Computed values

When an Al atom (bonded to 2 C and Cl, and to 3 O of the surface) of intact adsorbed AlMe2Cl on pristine α-Al2O3(0001) (adsorbed at a surface density of 0.73 × 10¹⁴ per cm²) is calculated with r2SCAN ΔSCF on r2SCAN+rVV10 geometries (remark: not checked against measurements), the Al 2p3/2 photoelectron binding-energy shift ΔEb, taking Al bonded to 2 C and Cl in gaseous AlCl(CH3)2 as zero is -0.38 eV, the initial-state part of the Al 2p3/2 shift (relative to Al bonded to 2 C and Cl in gaseous AlMe2Cl) is 0.97 eV and the final-state (screening) part of the Al 2p3/2 shift (relative to Al bonded to 2 C and Cl in gaseous AlMe2Cl) is -1.35 eV.
We ran r2SCAN ΔSCF on r2SCAN+rVV10 geometries on a surface Al atom (bonded to 8 Ni and 6 Al; 2.1 Å below the surface's top heavy atom; one of 8 alike) of pristine NiAl(110) (remark: its lab check passed, but had no case like this) and found that its ΔBE(Al 2p3/2) vs. the substrate peak is -0.15 eV, its Al 2p3/2 core-level shift excluding final-state screening, relative to the same line of the substrate is -0.13 eV and its final-state component of the Al 2p3/2 CLS (referenced to the substrate line) is -0.02 eV.
We ran PBEsol ΔSCF on r2SCAN+rVV10 geometries on a surface Al atom (bonded to 3 N, and to O of the adsorbate; level with the adsorbate-free surface's top heavy atom) beside intact adsorbed CO2 on pristine AlN(10-10) (adsorbed at a surface density of 1.08 × 10¹⁴ per cm²) (remark: its lab check passed, but had no case like this) and found that its ΔBE(Al 2p3/2) vs. the substrate peak is 1.51 eV.
When an Al atom (bonded to 2 C and Cl, and to O of the surface) of intact adsorbed AlMe2Cl on (0001) face of low quartz (α-SiO2), terminated by geminal silanols at 9.7 per nm² (adsorbed at a surface density of 0.70 × 10¹⁴ per cm²) is calculated with HSE06 ΔSCF on r2SCAN+rVV10 geometries (remark: not checked against measurements), the Al 2p3/2 photoelectron binding-energy shift ΔEb, taking Al bonded to 2 C and Cl in gaseous AlCl(CH3)2 as zero is -1.58 eV.
We ran PBEsol ΔSCF on r2SCAN+rVV10 geometries on a surface Al atom (bonded to 6 Ru and 2 Al, and to Hf of the adsorbate; 0.3 Å below the adsorbate-free surface's top heavy atom) beside intact adsorbed HfCl4 on pristine RuAl(110) (adsorbed at a surface density of 1.00 × 10¹⁴ per cm²) (remark: its lab check passed, but had no case like this; at best metastable, as a reacted form is lower) and found that its ΔBE(Al 2p3/2) vs. the substrate peak is -0.41 eV.
When an Al atom (bonded to O and 2 C, and to O of the surface) of intact adsorbed AlMe2(OiPr) on amorphous HfO2 with 6.7 OH per nm² (coverage 0.84 per nm²) is calculated with r2SCAN ΔSCF on r2SCAN+rVV10 geometries (remark: not checked against measurements; one small patch, and a learned potential made the glass), the Al 2p3/2 XPS chemical shift with respect to Al bound to O and 2 C in gas-phase dimethylaluminium isopropoxide is -2.01 eV, the initial-state part of the Al 2p3/2 shift (relative to Al bonded to O and 2 C in gaseous AlMe2(OiPr)) is -0.68 eV and the final-state (screening) part of the Al 2p3/2 shift (relative to Al bonded to O and 2 C in gaseous AlMe2(OiPr)) is -1.33 eV.